Simulation summary

formula, system, functional, remark, NQCC C_Q for ¹⁷O [MHz]
amorphous gallium zinc oxide with an atomic Ga:Zn ratio of 5:1, "O atom (bonded to 2 Ga and 1 Zn; 3.19 Å from the defect) at interstitial H (charge -1; as H on metal; nearest metals Zn at 1.6 Å, Ga at 1.7 Å, Ga at 3.0 Å, Ga at 3.1 Å and Ga at 3.6 Å)", LAK on r²SCAN geometries, such values missed their lab check; a learned potential made the glass; usually not the lowest form at this charge, 5.62